amorphous In-Ga-Zn oxide (In:Ga:Zn = 5:1:6), 14 O atoms (those within 4 Å of the defect) at an O vacancy holding one H (charge -1; as H on metal; the missing O was bonded to 4 Zn; nearest metals Zn at 1.8 Å, Zn at 1.9 Å, Zn at 2.1 Å, Zn at 2.1 Å and Ga at 3.5 Å)
functional: r²SCAN
remark: not checked against measurements; a learned potential made the glass; it may ionize in a larger cell; metals trap two of the electrons, and in HSE06 such forms are almost never as stable as charge +1; without the cell's charged background, about 0.2 eV higher per unit of positive charge
mean initial-state O 1s binding-energy shift (relative to the same atoms without the defect): -0.16 eV

a-InGaZnO (In:Ga:Zn = 1:4:1), 14 non-hydroxyl O atoms (those within 4 Å of the defect) at interstitial H (charge +1; as a hydroxyl; nearest metals Ga at 2.3 Å, Ga at 2.6 Å, In at 2.7 Å, Zn at 3.0 Å and Ga at 3.2 Å)
functional: r²SCAN
remark: not checked against measurements; a learned potential made the glass; without the cell's charged background, about 0.2 eV higher per unit of positive charge
mean initial-state O 1s binding-energy shift (relative to the same atoms without the defect): 0.18 eV

a-In-Zn-O (cation ratio In:Zn = 1:5), 12 O atoms (those within 4 Å of the defect) at an O vacancy (charge +2; the missing O was bonded to 4 Zn; nearest metals Zn at 1.7 Å, Zn at 2.4 Å, Zn at 2.7 Å, Zn at 2.9 Å and In at 3.1 Å)
functional: r²SCAN
remark: not checked against measurements; a learned potential made the glass; includes a lasting rearrangement of the glass; without the cell's charged background, about 0.2 eV higher per unit of positive charge
mean initial-state O 1s binding-energy shift (relative to the same atoms without the defect): 0.14 eV

amorphous Ga-Zn oxide (Ga:Zn = 1:2), 10 non-hydroxyl O atoms (those within 4 Å of the defect) at interstitial H (charge -1; as a hydroxyl; nearest metals Zn at 2.4 Å, Ga at 2.6 Å, Zn at 2.6 Å, Ga at 2.6 Å and Zn at 3.0 Å)
functional: r²SCAN
remark: not checked against measurements; a learned potential made the glass; metals trap two of the electrons, and in HSE06 such forms are almost never as stable as charge +1; without the cell's charged background, about 0.2 eV higher per unit of positive charge
mean initial-state O 1s binding-energy shift (relative to the same atoms without the defect): -0.12 eV

a-In-Ga-O (cation ratio In:Ga = 1:5), 11 O atoms (those within 4 Å of the defect) at an O vacancy (charge 0; the missing O was bonded to 3 Ga; nearest metals Ga at 1.7 Å, Ga at 2.2 Å, Ga at 2.2 Å, Ga at 3.4 Å and Ga at 3.5 Å)
functional: r²SCAN
remark: not checked against measurements; a learned potential made the glass; includes a lasting rearrangement of the glass
mean initial-state O 1s binding-energy shift (relative to the same atoms without the defect): 0.18 eV

a-In-Zn-O (cation ratio In:Zn = 1:2), 13 O atoms (those within 4 Å of the defect) at an O vacancy holding one H (charge -1; as H on metal; the missing O was bonded to 5 Zn; nearest metals Zn at 1.8 Å, Zn at 1.9 Å, Zn at 2.1 Å, Zn at 2.2 Å and Zn at 2.3 Å)
functional: r²SCAN
remark: not checked against measurements; a learned potential made the glass; it may ionize in a larger cell; metals trap two of the electrons, and in HSE06 such forms are almost never as stable as charge +1; without the cell's charged background, about 0.2 eV higher per unit of positive charge
mean initial-state O 1s binding-energy shift (relative to the same atoms without the defect): -0.04 eV

amorphous In-Ga-Zn oxide (In:Ga:Zn = 2:3:1), 13 O atoms (those within 4 Å of the defect) at interstitial H (charge -1; as H on metal; nearest metals In at 1.9 Å, In at 2.0 Å, Ga at 3.0 Å, Ga at 3.2 Å and In at 3.4 Å)
functional: r²SCAN
remark: not checked against measurements; a learned potential made the glass; the structure isn't a minimum in HSE06; usually not the lowest form at this charge; without the cell's charged background, about 0.2 eV higher per unit of positive charge
mean initial-state O 1s binding-energy shift (relative to the same atoms without the defect): -0.11 eV

a-In-Zn-O (cation ratio In:Zn = 1:3), 13 O atoms (those within 4 Å of the defect) at an O vacancy (charge +2; the missing O was bonded to 1 In and 3 Zn; nearest metals Zn at 2.1 Å, Zn at 2.1 Å, In at 2.5 Å, Zn at 2.8 Å and In at 3.3 Å)
functional: r²SCAN
remark: not checked against measurements; a learned potential made the glass; without the cell's charged background, about 0.2 eV higher per unit of positive charge
mean initial-state O 1s binding-energy shift (relative to the same atoms without the defect): 0.15 eV

amorphous In-Zn oxide (In:Zn = 2:1), 11 O atoms (those within 4 Å of the defect) at an O vacancy (charge 0; the missing O was bonded to 3 In; nearest metals In at 1.3 Å, In at 1.7 Å, In at 3.4 Å, Zn at 3.5 Å and In at 3.5 Å)
functional: r²SCAN
remark: not checked against measurements; a learned potential made the glass; the structure isn't a minimum in HSE06; it may ionize in a larger cell; includes a lasting rearrangement of the glass
mean initial-state O 1s binding-energy shift (relative to the same atoms without the defect): -0.28 eV

a-InGaZnO (In:Ga:Zn = 2:1:3), 10 O atoms (those within 4 Å of the defect) at an O vacancy (charge +2; the missing O was bonded to 2 Ga and 2 Zn; nearest metals Ga at 2.1 Å, Zn at 2.2 Å, Zn at 2.4 Å, Ga at 2.4 Å and Zn at 3.2 Å)
functional: r²SCAN
remark: not checked against measurements; a learned potential made the glass; without the cell's charged background, about 0.2 eV higher per unit of positive charge
mean initial-state O 1s binding-energy shift (relative to the same atoms without the defect): 0.32 eV